DFT results

10-nm-thick Ga$_{21}$In$_{15}$N$_{36}$ containing Be–S pairs; drift-diffusion with HSE06 capture coefficients and radiative matrix elements, and fixed Auger coefficients; internal quantum efficiency at 1000 A/cm²: 47.9 %
Ga$_{17}$In$_{19}$N$_{36}$:C (4 nm thick); drift-diffusion with HSE06 capture coefficients and radiative matrix elements, and fixed Auger coefficients; internal quantum efficiency at 1000 A/cm²: 18.6 %